First-principles data

## the gas-phase insertion SiH(CH3)3 + SiHCl → CH3Si(CH3)2SiH2Cl
transition-state theory with Eckart tunneling on PBE0-D3(BJ)//ωB97X-D3(BJ) results
remark: the same calculation in ωB97M-V missed its lab check on rates; overstated, as the saddle lies below the reactants; may be far slower at low pressure
log10 of the rate constant in cm³ molecule⁻¹ s⁻¹ (100 °C, high-pressure limit): -9.7
log10 of the rate constant in cm³ molecule⁻¹ s⁻¹ (200 °C, high-pressure limit): -10.4
log10 of the rate constant in cm³ molecule⁻¹ s⁻¹ (300 °C, high-pressure limit): -11.0
log10 of the rate constant in cm³ molecule⁻¹ s⁻¹ (400 °C, high-pressure limit): -11.5